Calculated properties

When Pd_{i} in zinc-blende aluminum phosphide is calculated with HSE06 (remark: a lower state may be missing; this method missed its lab check on levels), the zero phonon line (electron capture at charge +1) is 2.11 eV, the relaxation energy (electron capture at charge +1) is 0.21 eV, the mean phonon energy (electron capture at charge +1) is 43 meV, the lower bound on the Huang Rhys factor (electron capture at charge +1) is 4.7, the classical barrier to nonradiative capture (electron capture at charge +1) is 4.41 eV and the emission peak if radiative (electron capture at charge +1) is 1.90 eV.